Calculated properties

Ba3Ca2SnS6 (C2, #5) by PBEsol -> elastic Debye temperature 280.8 K
RbKZnO2 (I4mm, #107) by PBEsol -> elastic Debye temperature 234.5 K
TiMo2Cr (P4/mmm) by HSE06 -> elastic Debye temperature 448.0 K
Sc2B3C (Imm2) by PBEsol -> elastic Debye temperature 1158 K
NbRhCo2 (P4/mmm) by PBEsol -> elastic Debye temperature 540.9 K
Sc2AlN3 (Immm, #71) by r2SCAN -> elastic Debye temperature 936.5 K
Re3FeB4 (Pm, #6) by PET-OMat-S (machine-learned potential) -> elastic Debye temperature 466.9 K
LaSc3Se4O4 (C2, #5) by PBEsol -> elastic Debye temperature 334.0 K
BaPb3Se4 (Cmmm, #65) by LDA -> elastic Debye temperature 202.2 K
CsKTe (P4_2/mmc, #131) by PBEsol -> elastic Debye temperature 103.3 K
Ge3Si2C (P3m1, #156) by PBEsol -> elastic Debye temperature 457.0 K
CdPbPAs (R3m, #160) by PBEsol -> elastic Debye temperature 184.6 K
ZnIn2Se4 (P-42m) by vdW-DF3-opt1 -> elastic Debye temperature 214.8 K
SrIn2Se4 (I422, #97) by BEEF-vdW -> elastic Debye temperature 178.4 K
Mg2RuIn3 (R-3m, #166) by HSE06 -> elastic Debye temperature 280.7 K
Al7P2Sb5 (R3m, #160) by PBEsol -> elastic Debye temperature 319.8 K
ordered Cs0.25K0.25Rb0.5MgP (I4mm, #107) by HSE06 -> elastic Debye temperature 280.0 K
BaMgPH (P6_3mc, #186) by PBEsol -> elastic Debye temperature 344.6 K
V5Ga (Cmmm, #65) by HSE06 -> elastic Debye temperature 476.2 K
NaGeNO (Pmmn, #59) by HSE06 -> elastic Debye temperature 660.6 K
ordered InP0.25As0.75 (Pm, #6) by PET-OMAD-S (machine-learned potential) -> elastic Debye temperature 239.9 K
Zr2InZn (P4/mmm, #123) by HSE06 -> elastic Debye temperature 276.6 K
Ba4N2FCl (R-3m, #166) by PBEsol -> elastic Debye temperature 232.6 K
CaInSeS (R3m) by PBEsol -> elastic Debye temperature 274.9 K